When near-interfacial V_O in an amorphous SiO2/InGaZnO4 bilayer, both layers amorphous (0.8 Å into the amorphous InGaZnO4 from interface 1, total charge 0, reaction: among the atoms of the O vacancy + H2, a step that breaks Ga-H, In-O, In-O, In-Si and O-H and forms Ga-H, In-O, In-O and Si-H) is calculated with HSE06 hybrid DFT (remark: one path at one site in one model; not checked against measurements), the energy of the initial state relative to the neutral site alone and H2 in the gas is -0.40 eV and the energy of the final state relative to the neutral site alone and H2 in the gas is -0.60 eV.

When a regular In-O bond near the interface of amorphous HfO2 on amorphous In2O3 (1.1 Å into the amorphous In2O3 from interface 2, total charge 0, reaction: In-O + H2 → In-H + H-O) is calculated with HSE06 hybrid DFT (remark: one path at one site in one model; an end point may not be fully relaxed; not checked against measurements), the energy of the initial state relative to the neutral site alone and H2 in the gas is 0.85 eV, the energy of the transition state relative to the neutral site alone and H2 in the gas is 1.08 eV and the energy of the final state relative to the neutral site alone and H2 in the gas is 0.36 eV.

We ran HISS on an O vacancy near the interface of monoclinic HfO2(001) on amorphous SiO2 (1.5 Å into the monoclinic HfO2 from interface 1, total charge 0, reaction: the O vacancy + H2 → 2 H on its cations) (remark: one path at one site in one model; the H2 is bound to the site; the start is hardly a minimum; not checked against measurements) and found that its energy of the initial state relative to the neutral site alone and H2 in the gas is -0.08 eV.

We ran r2SCAN+rVV10 on near-interfacial V_O in an amorphous Al2O3/InGa3Zn2O8 bilayer, both layers amorphous (2.6 Å into the amorphous InGa3Zn2O8 from interface 1, total charge 0, reaction: the O vacancy + H2 → 2 H on its cations) (remark: one path at one site in one model; not checked against measurements) and found that its energy of the initial state relative to the neutral site alone and H2 in the gas is 0.24 eV, its energy of the transition state relative to the neutral site alone and H2 in the gas is 1.29 eV and its energy of the final state relative to the neutral site alone and H2 in the gas is 0.14 eV.

We ran RPBE on ordinary In–O bond in the vicinity of the interface of amorphous Al2O3 on amorphous In3GaZn2O8 (3.3 Å into the amorphous In3GaZn2O8 from interface 2, total charge 0, reaction: In-O + H2 → In-H + H-O) (remark: one path at one site in one model; the bonds that change differ from those named; an end point may not be fully relaxed; not checked against measurements) and found that its energy of the initial state relative to the neutral site alone and H2 in the gas is 0.88 eV.

When ordinary Ga–O bond in the vicinity of the interface of amorphous Al2O3 on amorphous InGaZn4O7 (0.3 Å into the amorphous InGaZn4O7 from interface 1, total charge 0, reaction: Ga-O + H2 → Ga-H + H-O) is calculated with HSE06 hybrid DFT (remark: one path at one site in one model; an end point may not be fully relaxed; not checked against measurements), the energy of the initial state relative to the neutral site alone and H2 in the gas is 1.21 eV and the energy of the transition state relative to the neutral site alone and H2 in the gas is 2.18 eV.

When a regular Al-O bond near the interface of amorphous HfO2 on amorphous Al2O3 (1.3 Å into the amorphous Al2O3 from interface 1, total charge 0, reaction: Al-O + H2 → Al-H + H-O) is calculated with HSE06 hybrid DFT (remark: one path at one site in one model; the bonds that change differ from those named; not checked against measurements), the energy of the initial state relative to the neutral site alone and H2 in the gas is 0.89 eV, the energy of the transition state relative to the neutral site alone and H2 in the gas is 2.15 eV and the energy of the final state relative to the neutral site alone and H2 in the gas is 1.71 eV.

When an O vacancy near the interface of SiO2 on the polar faces of 4H-SiC (3.5 Å into the amorphous SiO2 from interface 1, the Si face, (0001), of 4H-SiC against SiO2, total charge 0, reaction: Si-Si + H2 → Si-H + H-Si) is calculated with RPBE (remark: one path at one site in one model; not checked against measurements), the energy of the initial state relative to the neutral site alone and H2 in the gas is 0.60 eV, the energy of the transition state relative to the neutral site alone and H2 in the gas is 2.38 eV and the energy of the final state relative to the neutral site alone and H2 in the gas is -0.29 eV.

When near-interfacial V_O in an amorphous HfO2/InGaZn4O7 bilayer, both layers amorphous (6.7 Å into the amorphous InGaZn4O7 from interface 1, total charge 0, reaction: the O vacancy + H2 → 2 H on its cations) is calculated with HISS (remark: one path at one site in one model; not checked against measurements), the energy of the initial state relative to the neutral site alone and H2 in the gas is 0.46 eV, the energy of the transition state relative to the neutral site alone and H2 in the gas is 1.94 eV and the energy of the final state relative to the neutral site alone and H2 in the gas is 1.15 eV.

We ran r2SCAN+rVV10 on an O vacancy near the interface of amorphous Al2O3 on bixbyite In2O3(001) (0.0 Å into the bixbyite In2O3 from interface 1, total charge 0, reaction: the O vacancy + H2 → 2 H on its cations) (remark: one path at one site in one model; not checked against measurements) and found that its energy of the initial state relative to the neutral site alone and H2 in the gas is 0.16 eV, its energy of the transition state relative to the neutral site alone and H2 in the gas is 1.00 eV and its energy of the final state relative to the neutral site alone and H2 in the gas is 0.05 eV.

When ordinary Hf–O bond in the vicinity of the interface of amorphous HfO2 on amorphous InGa3Zn2O8 (1.7 Å into the amorphous HfO2 from interface 1, total charge 0, reaction: Hf-O + H2 → Hf-H + H-O) is calculated with HISS (remark: one path at one site in one model; not checked against measurements), the energy of the initial state relative to the neutral site alone and H2 in the gas is 0.35 eV, the energy of the transition state relative to the neutral site alone and H2 in the gas is 1.72 eV and the energy of the final state relative to the neutral site alone and H2 in the gas is 0.96 eV.

We ran RPBE on ordinary Hf–O bond in the vicinity of the interface of amorphous HfO2 on amorphous InGaZnO4 (2.3 Å into the amorphous HfO2 from interface 1, total charge 0, reaction: Hf-O + H2 → Hf-H + H-O) (remark: one path at one site in one model; not checked against measurements) and found that its energy of the initial state relative to the neutral site alone and H2 in the gas is 1.92 eV, its energy of the transition state relative to the neutral site alone and H2 in the gas is 2.28 eV and its energy of the final state relative to the neutral site alone and H2 in the gas is 1.98 eV.

When an O vacancy near the interface of HfO2/SiO2 on the (110) surface of Si (0.3 Å into the amorphous SiO2 from interface 1, the upper (110) face of Si against SiO2, total charge 0, reaction: Si-Si + H2 → Si-H + H-Si) is calculated with HISS (remark: one path at one site in one model; not checked against measurements), the energy of the initial state relative to the neutral site alone and H2 in the gas is 0.06 eV, the energy of the transition state relative to the neutral site alone and H2 in the gas is 1.21 eV and the energy of the final state relative to the neutral site alone and H2 in the gas is -1.39 eV.

We ran HSE06 hybrid DFT on an O vacancy near the interface of SiO2 on Si0.75Ge0.25(001) at the in-plane lattice constant of Si (0.1 Å into the amorphous SiO2 from interface 1, total charge 0, reaction: Si-Si + H2 → Si-H + H-Si) (remark: one path at one site in one model; not checked against measurements) and found that its energy of the initial state relative to the neutral site alone and H2 in the gas is 0.33 eV, its energy of the transition state relative to the neutral site alone and H2 in the gas is 2.47 eV and its energy of the final state relative to the neutral site alone and H2 in the gas is -0.30 eV.

When an O vacancy near the interface of amorphous HfO2 on amorphous In3GaZn2O8 (0.5 Å into the amorphous In3GaZn2O8 from interface 1, total charge 0, reaction: the O vacancy + H2 → 2 H on its cations) is calculated with RPBE (remark: one path at one site in one model; not checked against measurements), the energy of the initial state relative to the neutral site alone and H2 in the gas is 0.78 eV, the energy of the transition state relative to the neutral site alone and H2 in the gas is 1.88 eV and the energy of the final state relative to the neutral site alone and H2 in the gas is 1.10 eV.

We ran HSE06 hybrid DFT on a regular Hf-O bond near the interface of orthorhombic Hf0.5Zr0.5O2(100) on amorphous SiO2 (0.2 Å into the orthorhombic Hf0.5Zr0.5O2 from interface 1, total charge 0, reaction: Hf-O + H2 → Hf-H + H-O) (remark: one path at one site in one model; not checked against measurements) and found that its energy of the initial state relative to the neutral site alone and H2 in the gas is -0.02 eV, its energy of the transition state relative to the neutral site alone and H2 in the gas is 2.26 eV and its energy of the final state relative to the neutral site alone and H2 in the gas is 0.38 eV.

We ran HISS on V_O near the Al2O3/Ge(001) interface (0.4 Å into the amorphous Al2O3 from interface 1, the upper (001) face of Ge against Al2O3, total charge 0, reaction: among the atoms of the O vacancy + H2, a step that breaks Ge-H, Ge-H and Al-O and forms Ge-H, Ge-H, Ge-O, O-Al, Al-O and Al-H) (remark: one path at one site in one model; not checked against measurements) and found that its energy of the initial state relative to the neutral site alone and H2 in the gas is 0.36 eV and its energy of the final state relative to the neutral site alone and H2 in the gas is 1.11 eV.

We ran HSE06 hybrid DFT on an O vacancy near the interface of HfO2/SiO2 on Si0.75Ge0.25(001) strained to Si (0.7 Å into the amorphous SiO2 from interface 1, the upper (001) face of Si0.75Ge0.25 against SiO2, total charge 0, reaction: Si-Si + H2 → Si-H + H-Si) (remark: one path at one site in one model; the reactants have a lower arrangement; not checked against measurements) and found that its energy of the initial state relative to the neutral site alone and H2 in the gas is 0.47 eV.

We ran RPBE on an O vacancy near the interface of GeO2 on Ge(001) (5.1 Å into the amorphous GeO2 from interface 2, total charge 0, reaction: Ge-Ge + H2 → Ge-H + H-Ge) (remark: one path at one site in one model; may include a change elsewhere in the stack; not checked against measurements) and found that its energy of the initial state relative to the neutral site alone and H2 in the gas is 0.27 eV, its energy of the transition state relative to the neutral site alone and H2 in the gas is 1.75 eV and its energy of the final state relative to the neutral site alone and H2 in the gas is -0.35 eV.

When vacant O site near the boundary between Al2O3 and GaN(0001) (4.8 Å into the amorphous Al2O3 from interface 1, the Ga face, (0001), of GaN against Al2O3, total charge 0, reaction: the O vacancy + H2 → 2 H on its cations) is calculated with HSE06 hybrid DFT (remark: one path at one site in one model; not checked against measurements), the energy of the initial state relative to the neutral site alone and H2 in the gas is 1.13 eV, the energy of the transition state relative to the neutral site alone and H2 in the gas is 2.18 eV and the energy of the final state relative to the neutral site alone and H2 in the gas is 0.03 eV.

We ran r2SCAN meta-GGA on vacant O site near the boundary between Al2O3 and Al0.25Ga0.75N(0001) (0.8 Å into the amorphous Al2O3 from interface 1, the Ga face, (0001), of Al0.25Ga0.75N against Al2O3, total charge 0, reaction: the O vacancy + H2 → 2 H on its cations) (remark: one path at one site in one model; an end point may not be fully relaxed; not checked against measurements) and found that its energy of the initial state relative to the neutral site alone and H2 in the gas is 0.91 eV.

When a regular Si-N bond near the interface of Si3N4 on Si(001) (0.5 Å into the Si from interface 1, total charge 0, reaction: Si-N + H2 → Si-H + H-N) is calculated with HISS (remark: one path at one site in one model; not checked against measurements), the energy of the initial state relative to the neutral site alone and H2 in the gas is 0.22 eV, the energy of the transition state relative to the neutral site alone and H2 in the gas is 1.81 eV and the energy of the final state relative to the neutral site alone and H2 in the gas is -0.05 eV.

When an O vacancy near the interface of Hf0.5Zr0.5O2/SiO2 on Si(001) (0.1 Å into the amorphous Hf0.5Zr0.5O2 from interface 2, the first interface of SiO2 with Hf0.5Zr0.5O2, total charge 0, reaction: the O vacancy + H2 → 2 H on its cations) is calculated with RPBE (remark: one path at one site in one model; not checked against measurements), the energy of the initial state relative to the neutral site alone and H2 in the gas is 1.47 eV, the energy of the transition state relative to the neutral site alone and H2 in the gas is 1.61 eV and the energy of the final state relative to the neutral site alone and H2 in the gas is 0.10 eV.

We ran RPBE on near-interfacial V_O in an amorphous Al2O3/SiO2 bilayer, both layers amorphous (6.1 Å into the amorphous SiO2 from interface 1, total charge 0, reaction: among the atoms of Si-Si + H2, a step that breaks H-H and forms Si-H and Si-H) (remark: one path at one site in one model; may include a change elsewhere in the stack; not checked against measurements) and found that its energy of the initial state relative to the neutral site alone and H2 in the gas is 0.14 eV and its energy of the final state relative to the neutral site alone and H2 in the gas is -2.40 eV.

We ran r2SCAN+rVV10 on near-interfacial V_O in an amorphous Al2O3/InGaZnO4 bilayer, both layers amorphous (0.4 Å into the amorphous Al2O3 from interface 2, total charge 0, reaction: the O vacancy + H2 → 2 H on its cations) (remark: one path at one site in one model; the H2 is bound to the site; the start is hardly a minimum; not checked against measurements) and found that its energy of the initial state relative to the neutral site alone and H2 in the gas is 1.19 eV.

When a regular Si-Si bond near the interface of SiO2 on relaxed Si0.25Ge0.75(001) (0.7 Å into the Si0.25Ge0.75 from interface 2, total charge 0, reaction: Si-Si + H2 → Si-H + H-Si) is calculated with HISS (remark: one path at one site in one model; not checked against measurements), the energy of the initial state relative to the neutral site alone and H2 in the gas is 1.40 eV and the energy of the final state relative to the neutral site alone and H2 in the gas is 1.01 eV.

When V_O near the SiO2/Al0.25Ga0.75N interface on the polar faces of Al0.25Ga0.75N (1.0 Å into the amorphous SiO2 from interface 1, the metal face, (0001), of Al0.25Ga0.75N against SiO2, total charge 0, reaction: the O vacancy + H2 → 2 H on its cations) is calculated with RPBE (remark: one path at one site in one model; the reactants have a lower arrangement; not checked against measurements), the energy of the initial state relative to the neutral site alone and H2 in the gas is 0.83 eV.

We ran r2SCAN+rVV10 on a near-interfacial V_O center in the Al2O3 (amorphous)/β-Ga2O3(-201) stack (1.1 Å into the β-Ga2O3 from interface 1, total charge 0, reaction: the O vacancy + H2 → 2 H on its cations) (remark: one path at one site in one model; not checked against measurements) and found that its energy of the initial state relative to the neutral site alone and H2 in the gas is 2.33 eV, its energy of the transition state relative to the neutral site alone and H2 in the gas is 2.57 eV and its energy of the final state relative to the neutral site alone and H2 in the gas is 1.27 eV.